Relaxed structures from a DFT study of these cases:
- tetrakis(dimethylamido)hafnium adsorbed on a full inhibitor layer of butanal (bound by butanal → C4H7O* + ½ H2; 5.4 per nm²) on bare Pt(111)
- the reaction Hf(NMe2)4 → C8H23HfN4* + H* (by C-H scission; Hf(NMe2)4 = tetrakis(dimethylamido)hafnium) at a full inhibitor layer of butanal (bound by butanal → C4H7O* + ½ H2; 5.4 per nm²) on bare Pt(111)
- the reaction [C4H7O]* + Hf(NMe2)4 → NMe2* + [C4H7O]Hf(NMe2)3* (Hf(NMe2)4 = tetrakis(dimethylamido)hafnium) at a full inhibitor layer of butanal (bound by butanal → C4H7O* + ½ H2; 5.4 per nm²) on bare Pt(111)
- the reaction Hf(NMe2)4 → Hf(NMe2)3* + NMe2* (Hf(NMe2)4 = tetrakis(dimethylamido)hafnium) at a full inhibitor layer of butanal (bound by butanal → C4H7O* + ½ H2; 5.4 per nm²) on bare Pt(111)
- tetrakis(dimethylamido)hafnium adsorbed on a full inhibitor layer of butanal (bound by butanal → C4H7O* + ½ H2; 5.4 per nm²), less one molecule per cell, on bare Pt(111)
- the reaction Hf(NMe2)4 → C8H23HfN4* + H* (by C-H scission; Hf(NMe2)4 = tetrakis(dimethylamido)hafnium) at a full inhibitor layer of butanal (bound by butanal → C4H7O* + ½ H2; 5.4 per nm²), less one molecule per cell, on bare Pt(111)
- the reaction [C4H7O]* + Hf(NMe2)4 → NMe2* + [C4H7O]Hf(NMe2)3* (Hf(NMe2)4 = tetrakis(dimethylamido)hafnium) at a full inhibitor layer of butanal (bound by butanal → C4H7O* + ½ H2; 5.4 per nm²), less one molecule per cell, on bare Pt(111)
- the reaction Hf(NMe2)4 → Hf(NMe2)3* + NMe2* (Hf(NMe2)4 = tetrakis(dimethylamido)hafnium) at a full inhibitor layer of butanal (bound by butanal → C4H7O* + ½ H2; 5.4 per nm²), less one molecule per cell, on bare Pt(111)

They can include metastable forms and reference structures, such as a clean host or a free molecule. Learned potentials proposed many of the starting structures, and made any amorphous part.

A slab (C40H80HfN4O8Pt100), relaxed in r2SCAN+rVV10 with the first 50 atoms held:
233
Lattice="13.878 0 0 -6.939 12.0187 0 0 0 32.5" pbc="T T F"
Pt 0 1.602 6
Pt 2.776 1.602 6
Pt 5.551 1.602 6
Pt 8.327 1.602 6
Pt 11.102 1.602 6
Pt -1.388 4.006 6
Pt 1.388 4.006 6
Pt 4.163 4.006 6
Pt 6.939 4.006 6
Pt 9.715 4.006 6
Pt -2.776 6.41 6
Pt 0 6.41 6
Pt 2.776 6.41 6
Pt 5.551 6.41 6
Pt 8.327 6.41 6
Pt -4.163 8.814 6
Pt -1.388 8.814 6
Pt 1.388 8.814 6
Pt 4.163 8.814 6
Pt 6.939 8.814 6
Pt -5.551 11.217 6
Pt -2.776 11.217 6
Pt 0 11.217 6
Pt 2.776 11.217 6
Pt 5.551 11.217 6
Pt 1.388 0.801 8.266
Pt 4.163 0.801 8.266
Pt 6.939 0.801 8.266
Pt 9.715 0.801 8.266
Pt 12.49 0.801 8.266
Pt 0 3.205 8.266
Pt 2.776 3.205 8.266
Pt 5.551 3.205 8.266
Pt 8.327 3.205 8.266
Pt 11.102 3.205 8.266
Pt -1.388 5.609 8.266
Pt 1.388 5.609 8.266
Pt 4.163 5.609 8.266
Pt 6.939 5.609 8.266
Pt 9.715 5.609 8.266
Pt -2.776 8.012 8.266
Pt 0 8.012 8.266
Pt 2.776 8.012 8.266
Pt 5.551 8.012 8.266
Pt 8.327 8.012 8.266
Pt -4.163 10.416 8.266
Pt -1.388 10.416 8.266
Pt 1.388 10.416 8.266
Pt 4.163 10.416 8.266
Pt 6.939 10.416 8.266
Pt 2.784 0.006 10.51
Pt 5.58 0.015 10.51
Pt 8.383 0.011 10.499
Pt 11.146 0.005 10.549
Pt 1.425 2.43 10.515
Pt 4.222 2.408 10.524
Pt 6.979 2.403 10.508
Pt 12.507 2.364 10.504
Pt -2.749 4.779 10.486
Pt 0.055 4.8 10.509
Pt 2.789 4.805 10.539
Pt 5.58 4.836 10.525
Pt 8.383 4.79 10.516
Pt -4.139 7.23 10.52
Pt -1.362 7.196 10.512
Pt 1.447 7.238 10.531
Pt 6.945 7.209 10.521
Pt -2.751 9.618 10.508
Pt 0.033 9.581 10.542
Pt 5.576 9.612 10.516
Pt -6.892 11.984 10.545
Pt 9.76 2.399 10.636
Pt 4.216 7.211 10.571
Pt -5.499 9.624 10.587
Pt 2.796 9.6 10.556
Pt 0.088 1.606 12.744
Pt -1.27 3.985 12.712
Pt 8.346 6.434 12.737
Pt 0.079 11.236 12.72
Pt -2.676 11.264 12.748
Pt 8.435 1.645 12.847
Pt 2.859 1.654 12.758
Pt 4.217 4.028 12.781
Pt 6.993 4.047 12.754
Pt -2.634 6.363 12.755
Pt 0.102 6.406 12.754
Pt 2.842 6.415 12.794
Pt -1.31 8.847 12.798
Pt 7.021 8.825 12.793
Pt 2.812 11.237 12.795
Pt 5.673 11.219 12.847
Pt 5.634 1.646 12.914
Pt -4.085 8.785 12.92
Pt 4.239 8.783 12.866
Pt 11.214 1.621 13.037
Pt 9.773 4.065 12.966
Pt -5.438 11.254 12.992
Pt 1.467 4.008 13.06
Pt 5.617 6.41 13.072
Pt 1.443 8.81 13.062
H 4.248 10.42 13.674
C -3.413 8.659 14.741
C 6.21 1.681 14.77
C 10.021 4.754 14.772
C -4.886 11.599 14.845
O -2.195 8.72 14.935
O 7.407 1.564 15.045
C 11.458 1.675 14.986
C 1.321 3.895 15.038
O -3.083 5.698 14.962
C 5.762 6.269 15.035
C 1.266 8.808 15.016
H -0.246 10.337 15.028
H -0.484 5.044 15.08
O -3.734 11.408 15.204
H 4.141 4.956 15.348
H 9.558 0.824 15.427
H 0.661 1.051 15.417
H 3.702 6.628 15.428
O 12.247 2.418 15.524
H 4.371 2.471 15.497
O 6.796 6.433 15.648
H 3.964 11.756 15.587
O 1.976 3.103 15.674
H 8.193 4.52 15.715
C 0.402 4.897 15.707
H 0.951 5.848 15.658
H 9.029 7.501 15.744
O 1.722 7.919 15.711
H 3.924 9.441 15.697
C 0.562 9.986 15.682
H 1.286 10.814 15.699
C 1.026 0.099 15.823
C 10.576 0.757 15.822
H 9.194 3.109 15.849
C 4.476 5.922 15.756
H -5.145 9.209 15.818
H 7.096 11.453 15.786
C 5.19 1.844 15.863
C 9.223 4.199 15.92
C -4.349 8.463 15.906
H 6.082 9.354 15.913
H 4.737 0.853 15.993
C 3.785 9.433 16.783
H -1.663 11.004 16.941
H 6.144 3.391 16.986
H -0.567 8.742 16.998
C 6.115 9.216 17
H -0.733 3.756 17.118
C -0.015 4.577 17.139
C 0.021 9.66 17.068
C 1.595 0.292 17.221
H 2.412 1.012 17.152
C 5.785 2.373 17.16
H 9.785 5.785 17.239
H -1.472 6.167 17.165
H 6.531 8.227 17.199
C -3.631 8.527 17.247
H 2.778 9.49 17.18
C 10.62 1.06 17.317
C 9.685 4.699 17.282
C 4.567 5.864 17.273
H -2.852 7.761 17.26
H -3.119 9.487 17.326
H 6.671 1.79 17.417
H 2.816 4.627 17.401
H 8.486 0.893 17.502
H 10.693 2.141 17.453
H 10.689 4.316 17.491
H 6.756 9.971 17.456
H 5.295 5.108 17.578
H 2.48 6.336 17.585
N 4.774 9.318 17.586
C -0.836 10.787 17.621
H -4.9 11.373 17.577
H 0.842 4.235 17.722
H 4.941 6.813 17.666
H -0.258 11.704 17.746
H 11.534 0.648 17.754
H 0.048 1.686 17.805
C 3.194 5.549 17.842
C -0.641 5.809 17.778
H 0.087 6.623 17.847
H 0.848 9.446 17.754
C 9.377 0.544 18.028
H 3.863 2.851 18.05
H 2.386 11.47 18.052
C 0.542 0.793 18.194
H 7.725 4.732 18.188
C 4.789 2.334 18.309
H 8.717 7.428 18.318
H 13.649 0.034 18.363
C 8.715 4.31 18.388
C -4.566 8.339 18.429
H 8.596 3.227 18.458
H -5.256 9.183 18.521
H 4.529 1.301 18.556
H -1.264 10.522 18.593
H -1.023 5.6 18.782
H 3.209 5.418 18.926
H 9.314 0.902 19.059
H 0.983 1.043 19.163
H 5.201 2.803 19.207
H 9.052 4.678 19.361
H 6.694 6.431 19.392
H -4.011 8.265 19.368
H 0.92 8.309 19.46
H 2.425 7.411 19.579
H 6.894 8.173 19.561
Hf 4.467 9.167 19.811
H 4.075 11.921 20.011
C 6.539 7.271 20.081
C 1.804 8.158 20.088
H 12.59 0.658 20.195
H 0.872 10.693 20.216
N 2.538 9.404 20.294
N 5.143 7.405 20.46
H 4.779 5.334 20.569
N 5.604 10.601 20.622
C 4.985 11.919 20.621
C 1.697 10.422 20.888
H -6.291 11.266 20.875
H 7.194 7.133 20.952
H 1.475 7.722 21.041
H 2.269 11.323 21.106
C 4.655 6.245 21.169
C 6.858 10.595 21.348
H 3.597 6.355 21.409
H 7.285 9.593 21.378
H 11.648 0.215 21.636
H 1.257 10.064 21.828
H 5.206 6.1 22.107
H 6.715 10.935 22.382

A slab (C32H56O8Pt100), relaxed in r2SCAN+rVV10 with the first 50 atoms held:
196
Lattice="13.878 0 0 -6.939 12.0187 0 0 0 27.5" pbc="T T F"
Pt 0 1.602 6
Pt 2.776 1.602 6
Pt 5.551 1.602 6
Pt 8.327 1.602 6
Pt 11.102 1.602 6
Pt -1.388 4.006 6
Pt 1.388 4.006 6
Pt 4.163 4.006 6
Pt 6.939 4.006 6
Pt 9.715 4.006 6
Pt -2.776 6.41 6
Pt 0 6.41 6
Pt 2.776 6.41 6
Pt 5.551 6.41 6
Pt 8.327 6.41 6
Pt -4.163 8.814 6
Pt -1.388 8.814 6
Pt 1.388 8.814 6
Pt 4.163 8.814 6
Pt 6.939 8.814 6
Pt -5.551 11.217 6
Pt -2.776 11.217 6
Pt 0 11.217 6
Pt 2.776 11.217 6
Pt 5.551 11.217 6
Pt 1.388 0.801 8.266
Pt 4.163 0.801 8.266
Pt 6.939 0.801 8.266
Pt 9.715 0.801 8.266
Pt 12.49 0.801 8.266
Pt 0 3.205 8.266
Pt 2.776 3.205 8.266
Pt 5.551 3.205 8.266
Pt 8.327 3.205 8.266
Pt 11.102 3.205 8.266
Pt -1.388 5.609 8.266
Pt 1.388 5.609 8.266
Pt 4.163 5.609 8.266
Pt 6.939 5.609 8.266
Pt 9.715 5.609 8.266
Pt -2.776 8.012 8.266
Pt 0 8.012 8.266
Pt 2.776 8.012 8.266
Pt 5.551 8.012 8.266
Pt 8.327 8.012 8.266
Pt -4.163 10.416 8.266
Pt -1.388 10.416 8.266
Pt 1.388 10.416 8.266
Pt 4.163 10.416 8.266
Pt 6.939 10.416 8.266
Pt 5.583 0.023 10.514
Pt 8.367 0.031 10.496
Pt 11.15 0.014 10.524
Pt 1.417 2.43 10.526
Pt 4.209 2.419 10.502
Pt 6.98 2.426 10.521
Pt 12.505 2.366 10.53
Pt -2.755 4.772 10.49
Pt 0.042 4.799 10.508
Pt 2.797 4.804 10.516
Pt -4.137 7.222 10.528
Pt -1.371 7.202 10.517
Pt 1.437 7.229 10.514
Pt 4.221 7.191 10.525
Pt 6.97 7.214 10.504
Pt -2.753 9.621 10.515
Pt 2.776 9.611 10.505
Pt 5.597 9.616 10.497
Pt -6.872 12.003 10.537
Pt -4.148 12.013 10.514
Pt 9.768 2.393 10.635
Pt 5.624 4.835 10.572
Pt 8.373 4.765 10.553
Pt -5.524 9.61 10.639
Pt 0.025 9.587 10.565
Pt -1.256 3.978 12.739
Pt 8.369 6.387 12.713
Pt 4.213 8.861 12.727
Pt 2.863 11.202 12.744
Pt 0.095 1.614 12.782
Pt 8.51 1.611 12.832
Pt 2.865 1.656 12.762
Pt 4.227 4.047 12.765
Pt -2.609 6.366 12.761
Pt 0.107 6.415 12.752
Pt 2.856 6.434 12.773
Pt -1.27 8.876 12.832
Pt 5.643 11.217 12.768
Pt -2.66 11.294 12.764
Pt 0.099 11.256 12.758
Pt 5.621 1.643 12.885
Pt -4.027 8.797 12.93
Pt 7.099 8.855 12.87
Pt 1.485 4.025 13.003
Pt 6.996 3.965 12.989
Pt 9.815 4.055 12.992
Pt 5.62 6.443 12.958
Pt 1.481 8.81 13.028
Pt -5.432 11.277 13.019
Pt 11.244 1.599 13.1
C 6.634 2.489 14.495
C 5.799 7.198 14.744
O 7.703 1.816 14.771
C 10.052 4.831 14.775
C -3.359 8.695 14.757
O -3.009 5.745 14.926
O 6.472 8.232 14.897
C -4.966 11.602 14.905
C 1.651 4.189 14.979
C 1.541 8.571 14.989
O -2.144 8.758 14.952
C 11.266 1.503 15.081
H -0.059 5.428 15.217
H 0.087 10.137 15.245
H 2.866 11.996 15.198
H 0.185 0.676 15.315
O -3.826 11.431 15.287
H 4.513 11.436 15.319
H 4.987 3.534 15.385
O 2.705 3.976 15.521
O 2.089 7.62 15.492
H -0.309 3.755 15.627
H 8.197 4.904 15.633
H 4.141 6.235 15.617
C 10.767 0.195 15.683
C 5.827 2.915 15.699
C 0.406 4.581 15.741
H -5.211 9.115 15.691
O 11.65 2.421 15.76
H 8.953 3.355 15.846
H 9.195 7.47 15.794
C 0.864 9.637 15.832
C 0.891 0.043 15.865
H 4.59 1.171 15.938
C 9.153 4.426 15.907
C 5.142 6.552 15.925
C -4.328 8.504 15.889
H 1.638 10.393 16.019
H 5.691 5.618 16.105
H 7.266 11.161 16.151
H 6.496 3.524 16.322
C 5.327 1.727 16.523
H 6.161 1.044 16.711
H 2.044 1.63 16.713
H -0.413 8.295 16.902
H 4.584 8.356 16.939
C 1.476 0.766 17.074
C 0.301 9.089 17.139
C 10.641 0.172 17.202
H 8.592 0.889 17.236
C 0.671 4.916 17.202
H 1.312 5.801 17.243
C 5.098 7.419 17.177
C 9.593 4.859 17.297
H 9.928 5.899 17.273
C -3.749 8.775 17.27
H -3.318 9.779 17.277
H -1.168 10.665 17.332
H -1.232 5.929 17.438
H 6.117 7.688 17.473
H -2.926 8.08 17.464
H 3.497 11.154 17.492
H 2.199 0.112 17.569
H 11.601 0.437 17.649
H -0.338 1.852 17.565
H 9.805 2.129 17.554
H 10.462 4.268 17.595
C 9.547 1.086 17.733
H 3.904 2.901 17.66
H 1.228 4.099 17.671
H 1.106 8.631 17.722
C 4.723 2.2 17.838
C -0.635 5.164 17.942
C -0.386 10.192 17.932
H -1.236 4.252 17.973
H 7.602 5.316 18.029
H 3.347 6.48 18.029
C 0.404 1.215 18.053
H 8.248 9.371 18.167
H 0.326 10.968 18.225
H 8.114 3.656 18.341
C 8.46 4.692 18.301
C 4.381 6.695 18.307
C -4.821 8.656 18.344
H 4.331 1.361 18.417
H 8.614 7.656 18.355
H -0.121 0.357 18.481
H 5.472 2.709 18.453
H 4.865 5.741 18.535
H 9.409 0.955 18.808
H -0.849 9.8 18.84
H 0.842 1.78 18.879
H -0.457 5.49 18.969
H 4.37 7.294 19.22
H 8.773 4.979 19.307
H -4.413 8.851 19.337

A slab (C40H80HfN4O8Pt100), relaxed in r2SCAN+rVV10 with the first 50 atoms held:
233
Lattice="13.878 0 0 -6.939 12.0187 0 0 0 32.5" pbc="T T F"
Pt 0 1.602 6
Pt 2.776 1.602 6
Pt 5.551 1.602 6
Pt 8.327 1.602 6
Pt 11.102 1.602 6
Pt -1.388 4.006 6
Pt 1.388 4.006 6
Pt 4.163 4.006 6
Pt 6.939 4.006 6
Pt 9.715 4.006 6
Pt -2.776 6.41 6
Pt 0 6.41 6
Pt 2.776 6.41 6
Pt 5.551 6.41 6
Pt 8.327 6.41 6
Pt -4.163 8.814 6
Pt -1.388 8.814 6
Pt 1.388 8.814 6
Pt 4.163 8.814 6
Pt 6.939 8.814 6
Pt -5.551 11.217 6
Pt -2.776 11.217 6
Pt 0 11.217 6
Pt 2.776 11.217 6
Pt 5.551 11.217 6
Pt 1.388 0.801 8.266
Pt 4.163 0.801 8.266
Pt 6.939 0.801 8.266
Pt 9.715 0.801 8.266
Pt 12.49 0.801 8.266
Pt 0 3.205 8.266
Pt 2.776 3.205 8.266
Pt 5.551 3.205 8.266
Pt 8.327 3.205 8.266
Pt 11.102 3.205 8.266
Pt -1.388 5.609 8.266
Pt 1.388 5.609 8.266
Pt 4.163 5.609 8.266
Pt 6.939 5.609 8.266
Pt 9.715 5.609 8.266
Pt -2.776 8.012 8.266
Pt 0 8.012 8.266
Pt 2.776 8.012 8.266
Pt 5.551 8.012 8.266
Pt 8.327 8.012 8.266
Pt -4.163 10.416 8.266
Pt -1.388 10.416 8.266
Pt 1.388 10.416 8.266
Pt 4.163 10.416 8.266
Pt 6.939 10.416 8.266
Pt 8.367 0.044 10.477
Pt 11.146 0.001 10.504
Pt 1.386 2.411 10.486
Pt 4.184 2.406 10.503
Pt 12.492 2.361 10.518
Pt 0.034 4.801 10.532
Pt 2.81 4.783 10.493
Pt 11.11 4.79 10.5
Pt -1.395 7.193 10.511
Pt 1.417 7.204 10.485
Pt 4.237 7.17 10.494
Pt 6.988 7.2 10.523
Pt -4.142 7.255 10.55
Pt 0.025 9.569 10.476
Pt 2.776 9.585 10.493
Pt 5.601 9.582 10.499
Pt -6.883 11.961 10.533
Pt -4.189 11.959 10.545
Pt -1.405 11.983 10.478
Pt 6.92 2.395 10.564
Pt 9.76 2.421 10.627
Pt 5.627 4.808 10.631
Pt 8.369 4.762 10.575
Pt -5.538 9.595 10.746
Pt -2.824 9.644 10.674
Pt 0.123 11.146 12.638
Pt 0.035 1.544 12.747
Pt 2.757 1.555 12.664
Pt -1.277 3.937 12.738
Pt 2.845 6.391 12.693
Pt 8.384 6.396 12.746
Pt 4.172 8.815 12.717
Pt 2.845 11.155 12.711
Pt 5.624 1.52 12.799
Pt 8.435 1.559 12.825
Pt 4.254 3.995 12.817
Pt -2.632 6.42 12.774
Pt 0.095 6.352 12.79
Pt -1.309 8.82 12.766
Pt 5.612 11.155 12.754
Pt 1.476 3.959 12.898
Pt 1.439 8.755 12.939
Pt 7.103 8.835 12.926
Pt 11.17 1.522 13.024
Pt 7.041 3.944 13
Pt 9.869 4.055 13.032
Pt 5.594 6.415 12.957
Pt -2.69 11.2 12.954
Pt -4.005 8.774 13.282
Pt -5.492 11.221 13.287
N 4.989 0.416 14.497
C 5.455 7.365 14.654
H -0.115 11.391 14.713
C 7.217 3.238 14.798
C 2.004 4.076 14.769
C 10.394 4.75 14.779
O -2.849 5.824 14.829
C 1.033 8.297 14.792
H 3.21 1.493 14.877
O 6.212 8.34 14.868
C 11.275 1.229 14.972
O 7.861 2.206 15.02
O 0.448 7.245 15.042
H 0.226 1.262 15.084
O 3.194 4.006 15.07
H 2.7 11.877 15.09
H 8.506 6.937 15.189
C -3.896 8.496 15.194
H 4.29 11.175 15.231
C -5.54 11.484 15.202
H 3.495 7.043 15.348
C -0.938 11.789 15.329
C 4.099 1.133 15.407
H 0.246 5.023 15.457
H 5.437 3.918 15.638
H 1.336 10.238 15.619
C 3.673 12.017 15.58
O 11.908 1.986 15.666
C 0.489 0.5 15.827
H 4.622 2 15.82
C 0.958 4.283 15.832
C 4.51 6.955 15.76
H 0.386 3.352 15.897
C 6.497 3.938 15.92
H 6.768 4.996 15.858
H 4.63 5.883 15.937
C 8.869 7.719 15.872
H 8.033 8.425 15.931
O -3.021 8.996 15.946
C 1.462 9.199 15.93
H -1.389 10.945 15.864
H 6.427 0.491 16.03
H 9.84 3.079 15.978
H 2.547 9.062 16.021
O -4.857 10.811 15.999
H 6.495 11.973 16.025
C 10.083 4.125 16.111
H 3.797 0.49 16.238
H 9.157 4.615 16.441
H -1.775 3.877 16.739
H 4.497 8.818 16.839
H 1.828 1.821 16.859
H 2.27 5.531 16.935
C 4.709 7.761 17.035
C 10.481 0.007 17.099
H 8.34 0.302 17.144
C 1.051 1.094 17.116
C 11.202 4.344 17.131
H 9.966 6.38 17.101
H -0.331 9.079 17.092
H 6.681 2.25 17.213
C 1.569 4.725 17.157
H -2.443 5.404 17.199
C 9.209 7.141 17.238
C 0.734 8.87 17.226
H 6.989 9.983 17.184
H 9.25 1.784 17.277
C 6.707 3.338 17.304
H 5.766 7.727 17.287
H 7.386 5.964 17.399
H 0.799 7.794 17.383
H 3.511 10.989 17.446
H 11.378 0.457 17.532
C 9.239 0.741 17.58
H -0.565 2.493 17.556
H 2.169 3.916 17.585
H -1.914 7.433 17.637
H 1.553 0.3 17.662
H 7.71 3.571 17.673
H -0.126 5.942 17.683
Hf -3.743 10.076 17.781
H 4.649 3.618 17.922
H -4.195 7.86 17.909
C 0.032 1.729 18.047
C 8.024 6.596 18.014
H 2.817 7.346 18.025
H -1.061 11.227 18.11
H 5.587 0.956 18.168
C 0.537 5.218 18.156
C 3.887 7.257 18.21
C 5.659 3.807 18.3
C 7.019 10.06 18.271
H 13.213 0.984 18.434
H 4.092 6.204 18.413
H 7.414 7.408 18.407
H 1.077 10.672 18.401
H 10.826 2.701 18.499
C 10.873 3.791 18.508
H -0.082 4.409 18.541
H 5.744 4.879 18.488
C 1.26 9.601 18.451
H 2.334 9.455 18.576
H 6.53 11.001 18.562
N -3.02 11.769 18.648
C -1.594 12.017 18.643
H 9.145 0.707 18.669
C -1.915 7.648 18.706
H 6.396 9.252 18.679
N -5.508 9.982 18.792
H 0.537 2.182 18.904
H 9.911 4.165 18.871
H 8.363 6 18.866
H 3.273 1.734 19.031
H 1.019 5.704 19.01
N -2.467 8.96 18.977
H -0.878 7.588 19.058
H 4.115 7.823 19.117
H -2.245 4.083 19.235
H -2.47 6.845 19.222
H 5.763 3.294 19.259
H 0.772 9.228 19.354
C 3.245 0.728 19.476
H 2.202 0.457 19.634
H 5.747 0.03 19.667
C -5.562 9.82 20.233
C -2.15 9.313 20.351
H 3.732 0.8 20.461
H 7.829 8.873 20.515
H -1.067 9.274 20.532
H -2.497 10.317 20.592
H -4.568 9.828 20.675
H 7.735 10.631 20.697
H -2.612 8.611 21.063

A slab (C40H80HfN4O8Pt100), relaxed in r2SCAN+rVV10 with the first 50 atoms held:
233
Lattice="13.878 0 0 -6.939 12.0187 0 0 0 32.5" pbc="T T F"
Pt 0 1.602 6
Pt 2.776 1.602 6
Pt 5.551 1.602 6
Pt 8.327 1.602 6
Pt 11.102 1.602 6
Pt -1.388 4.006 6
Pt 1.388 4.006 6
Pt 4.163 4.006 6
Pt 6.939 4.006 6
Pt 9.715 4.006 6
Pt -2.776 6.41 6
Pt 0 6.41 6
Pt 2.776 6.41 6
Pt 5.551 6.41 6
Pt 8.327 6.41 6
Pt -4.163 8.814 6
Pt -1.388 8.814 6
Pt 1.388 8.814 6
Pt 4.163 8.814 6
Pt 6.939 8.814 6
Pt -5.551 11.217 6
Pt -2.776 11.217 6
Pt 0 11.217 6
Pt 2.776 11.217 6
Pt 5.551 11.217 6
Pt 1.388 0.801 8.266
Pt 4.163 0.801 8.266
Pt 6.939 0.801 8.266
Pt 9.715 0.801 8.266
Pt 12.49 0.801 8.266
Pt 0 3.205 8.266
Pt 2.776 3.205 8.266
Pt 5.551 3.205 8.266
Pt 8.327 3.205 8.266
Pt 11.102 3.205 8.266
Pt -1.388 5.609 8.266
Pt 1.388 5.609 8.266
Pt 4.163 5.609 8.266
Pt 6.939 5.609 8.266
Pt 9.715 5.609 8.266
Pt -2.776 8.012 8.266
Pt 0 8.012 8.266
Pt 2.776 8.012 8.266
Pt 5.551 8.012 8.266
Pt 8.327 8.012 8.266
Pt -4.163 10.416 8.266
Pt -1.388 10.416 8.266
Pt 1.388 10.416 8.266
Pt 4.163 10.416 8.266
Pt 6.939 10.416 8.266
Pt 8.381 0.021 10.482
Pt 1.374 2.421 10.486
Pt 4.173 2.395 10.486
Pt 12.479 2.362 10.506
Pt 0.031 4.815 10.538
Pt 2.795 4.786 10.496
Pt 11.102 4.795 10.49
Pt -1.39 7.205 10.506
Pt 1.421 7.205 10.491
Pt 4.224 7.184 10.511
Pt 6.983 7.211 10.526
Pt 0.048 9.572 10.475
Pt 2.818 9.556 10.547
Pt 5.58 9.577 10.528
Pt -6.899 11.964 10.534
Pt -1.404 11.976 10.478
Pt 4.203 12.013 10.513
Pt 6.915 2.383 10.559
Pt 9.746 2.409 10.617
Pt 5.627 4.815 10.565
Pt 8.364 4.765 10.567
Pt -4.135 7.263 10.558
Pt -4.204 11.964 10.557
Pt 8.326 9.598 10.711
Pt -2.835 9.652 10.662
Pt 0.122 11.151 12.643
Pt 0.01 1.577 12.739
Pt 2.739 1.6 12.669
Pt -1.303 3.936 12.709
Pt 4.228 3.99 12.748
Pt 2.826 6.36 12.712
Pt 8.375 6.401 12.74
Pt -1.334 8.84 12.746
Pt 2.856 11.115 12.734
Pt 5.586 1.524 12.791
Pt 8.41 1.557 12.819
Pt -2.657 6.407 12.769
Pt 0.075 6.361 12.792
Pt 5.596 11.16 12.762
Pt 5.573 6.389 12.911
Pt 4.222 8.745 12.917
Pt 1.443 8.755 12.947
Pt 7.147 8.864 12.913
Pt -2.722 11.214 12.944
Pt 11.146 1.519 13.034
Pt 1.452 3.975 12.963
Pt 6.998 3.961 12.956
Pt 9.821 4.03 12.987
Pt -4.011 8.81 13.304
Pt -5.539 11.285 13.29
N 4.936 0.419 14.487
C 5.231 7.753 14.465
C 10.336 4.686 14.748
H -0.134 11.469 14.712
C 7.085 3.24 14.761
O -2.769 5.665 14.808
C 0.901 8.299 14.761
O 6.312 8.38 14.797
H 3.158 1.511 14.853
C 1.818 4.122 14.889
C 11.211 1.302 14.995
H 0.169 1.445 14.992
O 7.733 2.217 15.005
O 0.312 7.232 14.956
H 8.339 7.086 15.108
H 2.828 11.739 15.082
C -3.979 8.586 15.222
C -5.752 11.561 15.194
O 2.952 4.011 15.312
H 3.369 7.101 15.321
H 4.482 11.265 15.33
C -0.992 11.793 15.323
C 4.007 1.083 15.396
H -0.019 5.102 15.362
H 5.264 3.914 15.53
C 10.683 0.011 15.616
C 4.407 7.24 15.642
H 1.117 10.226 15.631
O 11.714 2.154 15.688
C 0.413 0.708 15.767
C 6.315 3.938 15.847
C 0.669 4.401 15.834
H 6.585 4.996 15.786
C 9.052 7.486 15.836
H -1.428 10.914 15.807
H 4.518 1.896 15.921
H 0.099 3.472 15.929
H 4.764 6.232 15.886
C 1.224 9.185 15.938
H 9.599 3.117 15.98
H 9.785 6.707 16.041
O -3.296 9.263 16.029
O -5.307 10.771 16.048
H 13.338 0.247 16.056
H 3.644 0.374 16.147
H 6.32 0.481 16.068
C 9.829 4.17 16.066
H 2.299 9.055 16.107
H 8.864 4.679 16.2
H 4.165 9.143 16.622
H 1.713 2.165 16.676
H -2.098 4.182 16.913
H 1.829 5.792 16.94
C 4.53 8.139 16.865
H 7.69 8.705 16.949
H 8.307 0.188 17.009
C 1.059 1.351 16.996
H -0.643 9.024 16.988
C 10.459 0.053 17.124
H 6.764 6.413 17.096
C 8.359 7.864 17.131
H 5.587 8.27 17.085
H 9.089 1.737 17.175
H 6.434 2.267 17.171
C 6.489 3.355 17.243
C 10.779 4.487 17.215
C 1.188 4.936 17.166
C 0.42 8.845 17.186
H -3.053 5.567 17.35
H 0.507 7.774 17.368
H 1.708 0.624 17.478
C 9.135 0.702 17.499
H 6.562 10.434 17.502
H 3.539 11.044 17.502
H 11.292 0.578 17.601
H -0.732 2.445 17.587
H 7.494 3.565 17.618
H 1.841 4.196 17.638
H -0.629 6.008 17.607
H -2.554 7.531 17.609
H 4.433 3.731 17.813
C 7.569 6.728 17.757
H 2.744 7.478 17.919
H 9.106 8.118 17.897
Hf -4.138 10.262 17.882
C 0.054 1.837 18.031
H 8.209 5.867 17.963
C 0.085 5.362 18.118
C 3.818 7.575 18.084
H -1.35 11.152 18.108
H 5.492 0.901 18.185
C 5.44 3.871 18.216
H 4.195 6.578 18.325
H 0.731 10.687 18.303
H 5.571 4.937 18.408
C 0.868 9.614 18.419
H -0.428 0.986 18.514
H 10.541 2.743 18.482
C 10.421 3.825 18.536
H -0.466 4.509 18.514
H 8.965 0.678 18.578
H 1.924 9.441 18.633
C 6.663 10.314 18.582
H 7.121 7.045 18.702
C -2.505 7.696 18.686
N -3.226 11.893 18.686
C -1.782 11.988 18.658
H 0.549 2.423 18.808
H 9.39 4.031 18.84
H 6.237 9.337 18.858
H 3.272 1.929 18.954
H 0.496 5.914 18.968
H -1.464 7.532 18.992
H 3.965 8.21 18.96
N -2.929 9.037 19.025
N -5.838 10.436 19.012
H 6.03 11.071 19.066
H 5.5 3.353 19.175
H -3.107 6.92 19.189
H 11.073 4.192 19.332
H 0.294 9.304 19.295
C 3.149 0.96 19.459
H 2.086 0.8 19.632
H -1.358 11.97 19.674
H 3.65 1.041 20.436
C -2.559 9.313 20.401
C -5.793 10.4 20.463
H -1.494 9.096 20.571
H -2.733 10.358 20.653
H -4.783 10.561 20.835
H 7.727 9.438 20.861
H -6.435 11.184 20.891
H -3.125 8.691 21.112
